Compound  Symmetry  Method  Result
AlRh<sub>4</sub>Y<sub>2</sub>Ge<sub>3</sub>  P-4m2, tetragonal  DFT (PBEsol)  elastic constant C33 196.7 GPa; elastic constant C44 44.60 GPa; Poisson's ratio (Hill average) 0.392
Cs<sub>2</sub>GeCl<sub>4</sub>Br<sub>2</sub>  I4/mmm, tetragonal  DFT (PBEsol)  elastic constant C33 16.02 GPa; elastic constant C44 8.01 GPa; Poisson's ratio (Hill average) 0.268; longitudinal speed of sound in a polycrystal 2.318 km/s; transverse speed of sound in a polycrystal 1.304 km/s; elastic Debye temperature 138.1 K
IrNi2Ge2Si  P4mm  r2SCAN meta-GGA  elastic constant C33 270.9 GPa; elastic constant C44 58.12 GPa; Poisson's ratio (Hill average) 0.358; longitudinal speed of sound in a polycrystal 4.974 km/s; transverse speed of sound in a polycrystal 2.340 km/s; elastic Debye temperature 327.9 K
Pd<sub>3</sub>Y<sub>2</sub>Mg  P4/mmm, tetragonal  r2SCAN meta-GGA  elastic constant C33 154.4 GPa; elastic constant C44 34.84 GPa; Poisson's ratio (Hill average) 0.334; longitudinal speed of sound in a polycrystal 4.430 km/s; transverse speed of sound in a polycrystal 2.210 km/s; elastic Debye temperature 273.6 K
Li<sub>2</sub>MgSiSe<sub>4</sub>  I-42m, tetragonal  DFT (PBEsol)  elastic constant C33 44.35 GPa; elastic constant C44 16.63 GPa; highest zone-centre vibration of the computed cell 442.1 cm⁻¹; Poisson's ratio (Hill average) 0.331; longitudinal speed of sound in a polycrystal 4.082 km/s; transverse speed of sound in a polycrystal 2.053 km/s
GaSc<sub>2</sub>YC  P4/mmm, tetragonal  r2SCAN meta-GGA  elastic constant C33 225.6 GPa; elastic constant C44 71.12 GPa; Poisson's ratio (Hill average) 0.170; longitudinal speed of sound in a polycrystal 6.864 km/s; transverse speed of sound in a polycrystal 4.328 km/s; elastic Debye temperature 526.6 K
Ag2ZnBr4  P-42m  r2SCAN meta-GGA  elastic constant C33 21.83 GPa; elastic constant C44 8.04 GPa; highest zone-centre vibration of the computed cell 207.7 cm⁻¹; Poisson's ratio (Hill average) 0.382; longitudinal speed of sound in a polycrystal 2.145 km/s; transverse speed of sound in a polycrystal 0.939 km/s
Ni2CuAl2  P3m1  DFT (PBEsol)  elastic constant C33 291.5 GPa; elastic constant C44 44.05 GPa; Poisson's ratio (Hill average) 0.342; longitudinal speed of sound in a polycrystal 6.005 km/s; transverse speed of sound in a polycrystal 2.941 km/s; elastic Debye temperature 417.7 K